Simulation summary

TiBeSi (Pnma); r2SCAN; average volume per atom: 12.3 Å^3/atom